r2SCAN+rVV10 predicts that RbDyGe2I8 [No. 2] has a nearest-neighbour Ge–I distance of 2.69 Å, a nearest-neighbour Dy–I distance of 2.97 Å and a nearest-neighbour Rb–I distance of 3.53 Å.
r2SCAN+rVV10 predicts that the (111) BaSrCa2Se4 surface [No. 10] (BaSrCa2Se4-terminated, with BaSrCa2Se4 beneath) has a scalar surface stress ½ Tr f (positive if tensile) of 0.9 N/m.
DD-RSH-CAM predicts that an O monovacancy (V_O) in GeO [No. 29] has a (2+/1+) level relative to the valence band maximum of 0.26 eV, a (2+/1+) level's depth below the conduction band minimum of 2.99 eV, a (1+/0) level relative to the valence band maximum of 0.81 eV, a donor ionization energy (1+/0) of 2.44 eV, a (0/2−) level relative to the valence band maximum of 2.19 eV and a (0/2−) level's depth below the conduction band minimum of 1.05 eV.
DFT-r2SCAN predicts that a random alloy of Ni0.75Fe2.25P [I-4] has a mean magnitude of m_s(Fe) inside atomic spheres of 2.45 Bohr magnetons, a mean magnitude of m_s(Ni) inside atomic spheres of 0.25 Bohr magnetons and a mean magnitude of m_s(P) inside atomic spheres of 0.06 Bohr magnetons.
DFT-HSE06 gives the vacancy-Nb pair (V_W–Nb_W) in tungstenite (WS2) [No. 194] (remark: shallow levels aren't counted) a max. stable charge state of -1 e.
DFT-r2SCAN predicts that the (1-10) Ca8Al3 surface [No. 2] (Ca-terminated, with Ca and Ca2Al2 beneath) has a Ca surface-atom displacement along the outward normal, referenced to the slab center of -0.16 Å.
r2SCAN+U predicts that the (11-20) BaNiF6 surface [No. 166] (terminated by 2 F, with BaNiF2 beneath, from the bulk band edges) has an ionization potential of 9.4 eV.
r2SCAN+rVV10 gives HgBiSb [No. 107] a layer thickness d (between outermost atomic centres) of 6.26 Å, a layer strain upon isolation from the bulk of -0.4 %, an interlayer distance in the bulk crystal of 9.07 Å and a minimum interatomic separation between neighbouring layers of 3.63 Å.
DFT-HSE06 predicts that the (112) CuFe2InSe4 surface [No. 121] (CuFe2In-terminated, with Se beneath, from the bulk band edges) has an ionization potential of 5.2 eV.
r2SCAN+rVV10 predicts that the (0001) InSiTe surface [No. 166] (Te-terminated, with In beneath) has a cleavage energy of 16.7 meV/Å^2 and a scalar surface stress ½ Tr f (positive if tensile) of 0.0 N/m.
DFT-r2SCAN gives the (001) Y5Ni2Bi surface [No. 140] (terminated by a half-occupied layer of Bi, with 2 Y beneath) a Bi surface-atom displacement along the outward normal, referenced to the slab center of -0.10 Å.
r2SCAN+rVV10 predicts that MgWO4 [No. 15] has an exfoliation energy (E_exf) of 26.1 meV/Å^2, a per-atom exfoliation energy of 51 meV atom⁻¹, a single-layer ionization energy (IE) of 8.76 eV and an electron affinity of the monolayer of 4.12 eV.
r2SCAN+rVV10 with HSE06 band edges predicts that substitutional C on the As site (C_As) in SrCaMgSbAs [No. 36] (in the growth limit that most favours this defect) has an E_f(q = 0, E_F = E_VBM) of 2.58 eV and an E_f(q = -1, E_F = E_VBM) of 3.10 eV.
DFT-HSE06 gives the O-F pair (O_i–F_O) in alpha-Al2O3 [No. 167] (remark: F_O–O_i(-1) has rearranged away from the named sites) a pair binding energy for (F_O-O_i)′ formed from F_O^• + O_i′′ (isolated defects minus complex) of 3.66 eV.
r2SCAN+rVV10 with HSE06 band edges predicts that O on As's site in K2Mg2AsP [P4mm] has a (1+/0) level relative to the valence band maximum of 1.67 eV and a donor ionization energy (1+/0) of 0.60 eV.
DFT-r2SCAN predicts that a dilute As solute in SrNiGe3 [I4mm] (remark: it replaces Ge; with a chemical potential of -0.12 eV for the replaced atom) has a dissolution energy from the elemental solute of -0.49 eV.
r2SCAN+rVV10 with HSE06 band edges gives O vacancy in NaBr·2H2O [P21/c] (site 4e at 0.21 0.69 0.83) (remark: further charges may be stable) a (2+/0) level relative to the valence band maximum of 1.03 eV and a (2+/0) level's depth below the conduction band minimum of 4.71 eV.
r2SCAN with HSE06 band edges predicts that Cl on S's site in Ca(SCN)2 [C2/c] (in equilibrium with the phases into which the crystal would decompose) has a formation energy for E_F in the middle of the band gap of 1.82 eV.
r2SCAN with HSE06 band edges gives substitutional N on the Se site (N_Se) in Cu2MgSiSe3S [No. 8] (4b site (0.12, 0.23, 0.74)) (remark: further charges may be stable) a number of unpaired electrons (q = 0) of 1 and a number of unpaired electrons (q = -1) of 0.00.
r2SCAN with HSE06 band edges gives interstitial H in Cu2CdGeSe3S [Cm] (in the growth that favours it most) (remark: further charges may be stable) an E_f(q = +1, E_F = E_VBM) of 0.97 eV and an E_f(q = -1, E_F = E_VBM) of 2.82 eV.
DFT-HSE06 predicts that the (010) Ba3(CO3)Cl4 surface [No. 62] (Cl-terminated, with Ba and O beneath, from the bulk band edges) has an ionization potential of 6.6 eV.
DFT-r2SCAN gives the (10-11) surface of CoSn [P6/mmm] (ending in half a plane of Co over Sn) a scalar surface stress ½ Tr f (positive if tensile) of 0.8 N/m.
r2SCAN with HSE06 band edges gives antisite Se on the Zn sublattice (Se_Zn) in defect chalcopyrite ZnAl2Se4 (in the growth limit that most favours this defect) (remark: further charges may be stable) a formation energy for E_F in the middle of the band gap of 1.33 eV.
r2SCAN with HSE06 band edges gives Ba on K's site in KGeO(PO4) [Pna21] (site 4a at 0.11 0.19 0) a number of unpaired electrons (q = +1) of 0.00, a number of unpaired electrons (q = 0) of 1 and a number of unpaired electrons (q = -1) of 0.00.
DFT-r2SCAN gives the (001) YRh2Ge2 surface [No. 139] (Y-terminated, with Ge beneath) a workfunction of 2.7 eV.
DFT-r2SCAN gives a random alloy of CuIn0.233Rh0.767O2 [R-3m] a cell volume per atom of 12 A^3/atom.
DFT-HSE06 predicts that a vacancy of Si next to interstitial H in 4H-SiC [P63mc] (remark: v_Si–H_i can rearrange into a lower defect; v_Si can rearrange into a lower defect) has a pair binding energy for Fermi level at the valence band maximum (isolated defects minus complex) of 2.66 eV, a pair binding energy for Fermi level in the middle of the gap (isolated defects minus complex) of 4.08 eV and a pair binding energy for neutral pair from neutral constituents (isolated defects minus complex) of 5.00 eV.
DFT-HSE06 gives H vacancy in C16H12K2O6 [P21/c] (site 4e at 0.19 0.71 0.24) a (1+/0) level relative to the valence band maximum of 2.31 eV, a donor ionization energy (1+/0) of 2.39 eV, an acceptor ionization energy (0/1−) of 3.36 eV and a (0/1−) level's depth below the conduction band minimum of 1.34 eV.
DFT-r2SCAN predicts that the (101) Sr3Al2Sn2 surface [No. 71] (terminated by a half-occupied layer of Sr, with Sn beneath) has a scalar surface stress ½ Tr f (positive if tensile) of 0.9 N/m.
DFT-HSE06 predicts that Na migration by the interstitial mechanism in AlN [P63mc] (wurtzite, charge +1) (remark: r2SCAN's barrier changed by +0.40 eV from the smaller supercell to the larger, so it may not be converged in the cell's size) has an E_m in the (0 0 1) plane of 1.34 eV.
r2SCAN with HSE06 band edges predicts that substitutional Sn on the In site (Sn_In) in InPS4 [No. 82] (remark: further charges may be stable) has a (1+/1−) level relative to the valence band maximum of 1.85 eV and a (1+/1−) level's depth below the conduction band minimum of 1.64 eV.
r2SCAN with HSE06 band edges predicts that H at an interstitial site (H_i) in NaBS2O8 [No. 13] (in the growth limit that most favours this defect) has an E_f(q = +1, E_F = E_VBM) of -2.03 eV, an E_f(q = 0, E_F = E_VBM) of 2.94 eV and an E_f(q = -1, E_F = E_VBM) of 7.41 eV.